Computed values

N8 Si3 Zr3 [R-3m] | PET-OMat-S (machine-learned potential) | formation energy from the elements: -1.0 eV per atom